{"formula": "(Lu, Ta) co-doped monoclinic ZrO2 (P21/c) with 6.25% Lu and 6.25% Ta on the cation sites", "case": "stress-free, one quasi-random Zr28Lu2Ta2O64 cell", "xc": "r2SCAN+rVV10", "effective coordination number of Lu": 6.8, "mean bond length of Lu [Å]": 2.221, "effective coordination number of Zr": 6.7, "mean bond length of Zr [Å]": 2.141, "effective coordination number of Ta": 6.6, "mean bond length of Ta [Å]": 2.046}